A Ga atom (bonded to 4 O; 2.78 Å from the defect) at an O vacancy holding two H (charge 0; as two H on metals; the missing O was bonded to 1 In, 1 Ga and 1 Zn; nearest metals Zn at 1.5 Å, Ga at 2.0 Å, In at 2.2 Å, Ga at 2.8 Å and Zn at 3.7 Å) in amorphous mixed oxide of indium, gallium and zinc in the atomic proportions 2:1:1 was studied in DFT (r2SCAN) (remark: not checked against measurements; a learned potential made the glass; with the core hole its sign may differ), where its Ga 1s XPS binding energy shift (initial-state approximation) referenced to the mean of all Ga sites in the defect-free film equals 0.19 eV and its initial-state gallium 1s core-electron binding energy minus that of the same atom without the defect equals -0.02 eV.

A Ga atom (bonded to 4 O; 3.23 Å from the defect) at interstitial H (charge -1; as H on metal; nearest metals In at 1.9 Å, In at 2.0 Å, Ga at 3.2 Å, Ga at 3.3 Å and Ga at 3.4 Å) in am-InGaZnO4 was studied in DFT (r2SCAN) (remark: not checked against measurements; a learned potential made the glass; usually not the lowest form at this charge; includes a lasting rearrangement of the glass; without the cell's charged background, about 0.2 eV higher per unit of positive charge; with the core hole its sign may differ), where its Ga 1s XPS binding energy shift (initial-state approximation) referenced to the mean of all Ga sites in the defect-free film equals -0.04 eV and its initial-state gallium 1s core-electron binding energy minus that of the same atom without the defect equals -0.06 eV.

A Ga atom (neighbours O at 1.83, 1.84, 1.88 and 1.96 Å; nearest metal Zn at 2.91 Å; 2.88 Å from the defect) at interstitial H (charge +1; as a hydroxyl; nearest metals In at 2.6 Å, In at 2.7 Å, Ga at 2.9 Å, In at 3.0 Å and Ga at 3.1 Å) in amorphous In-Ga-Zn oxide (In:Ga:Zn = 3:1:2) was studied in DFT (r2SCAN) (remark: not checked against measurements; a learned potential made the glass; without the cell's charged background, about 0.2 eV higher per unit of positive charge; with the core hole its sign may differ), where its Ga 1s XPS binding energy shift (initial-state approximation) referenced to the mean of all Ga sites in the defect-free film equals 0.12 eV and its initial-state gallium 1s core-electron binding energy minus that of the same atom without the defect equals 0.32 eV.

A Ga atom (with a share of the trapped electrons; neighbours O at 1.85, 1.89 and 1.97 Å; nearest metal In at 2.64 Å; 1.71 Å from the defect) at an O vacancy (charge 0; the missing O was bonded to 3 In and 1 Ga; nearest metals Ga at 1.7 Å, In at 2.2 Å, In at 2.5 Å, In at 2.6 Å and Zn at 3.1 Å) in amorphous mixed oxide of indium, gallium and zinc in the atomic proportions 1:3:2 was studied in DFT (r2SCAN) (remark: not checked against measurements; a learned potential made the glass; with the core hole its sign may differ), where its Ga 1s XPS binding energy shift (initial-state approximation) referenced to the mean of all Ga sites in the defect-free film equals -0.17 eV and its initial-state gallium 1s core-electron binding energy minus that of the same atom without the defect equals 0.08 eV.

A Ga atom (bonded to 4 O; 3.91 Å from the defect) at an O vacancy holding one H (charge -1; as H on metal; the missing O was bonded to 3 In; nearest metals In at 1.7 Å, In at 2.1 Å, In at 2.3 Å, Ga at 3.0 Å and Zn at 3.1 Å) in amorphous In-Ga-Zn oxide (In:Ga:Zn = 4:2:3) was studied in DFT (r2SCAN) (remark: not checked against measurements; a learned potential made the glass; it may ionize in a larger cell; metals trap two of the electrons, and in HSE06 such forms are almost never as stable as charge +1; without the cell's charged background, about 0.2 eV higher per unit of positive charge; with the core hole its sign may differ), where its Ga 1s XPS binding energy shift (initial-state approximation) referenced to the mean of all Ga sites in the defect-free film equals 0.18 eV and its initial-state gallium 1s core-electron binding energy minus that of the same atom without the defect equals 0.08 eV.

Within DFT (r2SCAN), a Ga atom (bonded to 4 O; 2.96 Å from the defect) at interstitial H (charge -1; as a hydroxyl; nearest metals Ga at 2.5 Å, Ga at 2.6 Å, Ga at 2.9 Å, Ga at 3.0 Å and Zn at 3.2 Å) in amorphous mixed oxide of indium, gallium and zinc in the atomic proportions 1:2:1 (remark: not checked against measurements; a learned potential made the glass; metals trap two of the electrons, and in HSE06 such forms are almost never as stable as charge +1; without the cell's charged background, about 0.2 eV higher per unit of positive charge; with the core hole its sign may differ) is found to have a Ga 1s XPS binding energy shift (initial-state approximation) referenced to the mean of all Ga sites in the defect-free film of -0.17 eV and an initial-state gallium 1s core-electron binding energy minus that of the same atom without the defect of -0.06 eV.

A Ga atom (bonded to 4 O; 3.43 Å from the defect) at an O vacancy (charge +2; the missing O was bonded to 3 Ga; nearest metals Ga at 2.2 Å, Ga at 2.4 Å, Ga at 2.7 Å, Ga at 3.4 Å and Ga at 3.5 Å) in am-Ga2O3 was studied in DFT (r2SCAN) (remark: not checked against measurements; a learned potential made the glass; without the cell's charged background, about 0.2 eV higher per unit of positive charge; with the core hole its sign may differ), where its Ga 1s XPS binding energy shift (initial-state approximation) referenced to the mean of all Ga sites in the defect-free film equals 0.07 eV and its initial-state gallium 1s core-electron binding energy minus that of the same atom without the defect equals 0.13 eV.

A Ga atom (bonded to 4 O; 3.09 Å from the defect) at an O vacancy holding one H (charge -1; as H on metal; the missing O was bonded to 3 In; nearest metals In at 1.6 Å, In at 2.1 Å, Ga at 3.1 Å, In at 3.5 Å and In at 3.6 Å) in amorphous ternary oxide containing indium and gallium in a mole ratio of 1 to 1 was studied in DFT (r2SCAN) (remark: not checked against measurements; a learned potential made the glass; it may ionize in a larger cell; metals trap two of the electrons, and in HSE06 such forms are almost never as stable as charge +1; without the cell's charged background, about 0.2 eV higher per unit of positive charge; with the core hole its sign may differ), where its Ga 1s XPS binding energy shift (initial-state approximation) referenced to the mean of all Ga sites in the defect-free film equals 0.29 eV and its initial-state gallium 1s core-electron binding energy minus that of the same atom without the defect equals 0.04 eV.

A Ga atom (bonded to 4 O; 3.30 Å from the defect) at an O vacancy holding two H (charge 0; as two H on metals; the missing O was bonded to 3 Ga; nearest metals Ga at 1.6 Å, Ga at 2.2 Å, Ga at 3.1 Å, Zn at 3.2 Å and Ga at 3.3 Å) in amorphous ternary oxide containing gallium and zinc in a mole ratio of 2 to 1 was studied in DFT (r2SCAN) (remark: not checked against measurements; a learned potential made the glass; with the core hole its sign may differ), where its Ga 1s XPS binding energy shift (initial-state approximation) referenced to the mean of all Ga sites in the defect-free film equals -0.15 eV and its initial-state gallium 1s core-electron binding energy minus that of the same atom without the defect equals 0.10 eV.

A Ga atom (bonded to 4 O; 3.73 Å from the defect) at an O vacancy holding two H (charge 0; as two H on metals; the missing O was bonded to 1 Ga and 3 Zn; nearest metals Zn at 2.0 Å, Zn at 2.1 Å, Ga at 2.6 Å, Zn at 2.8 Å and Zn at 3.3 Å) in amorphous In-Ga-Zn oxide (In:Ga:Zn = 1:3:6) was studied in DFT (r2SCAN) (remark: not checked against measurements; a learned potential made the glass; with the core hole its sign may differ), where its Ga 1s XPS binding energy shift (initial-state approximation) referenced to the mean of all Ga sites in the defect-free film equals 0.50 eV and its initial-state gallium 1s core-electron binding energy minus that of the same atom without the defect equals -0.09 eV.